formula, theory, remark, result
amorphous W₆₃Co₃₇, r2SCAN, a learned potential made the glass, density 16.18 g/cc; average coordination number Z 12.6; average bond length 2.734 Å; formation energy E_f 0.331 eV/atom
amorphous 46Bi₂O₃–54PbO (mol%), r2SCAN+rVV10, a learned potential made the glass, density 8.381 g/cc; Young's modulus E 32.8 GPa; average number of nearest neighbors per cation 4.45; average bond length 2.273 Å; formation energy E_f -1.23 eV/atom